Simulation summary

ωB97X-D3(BJ) gives BBr3 + CH3CH2OH → BBr2OCH2CH3 + HBr (gas-phase protonolysis) a distance between the newly bonded B and O atoms in the first product of 1.33 angstrom, a B–O Mayer bond order in the first product (new bond) of 1.54, a q_B (Hirshfeld, product 1) of 0.17 e, a r_H–Br (new bond in product 2) of 1.42 angstrom and a second-product Mayer bond order for the newly created H–Br bond of 0.99.
B3LYP-D4/C-PCM predicts that the first transition state in the aqueous cleavage of the B-O bond of B(OH)2-OSi(OH)3 (a cluster model of borosilicate glass) by F⁻ (6 further explicit waters, etchant at 1 mol/L, associative path; at this point: B-F forms) has a distance between the central B and the leaving O of 1.384 angstrom, a modulus of the imaginary frequency ωi of 223 cm-1, a B-F distance (forming bond) of 2.065 angstrom and a bond angle between the attacking and departing groups of 97 deg.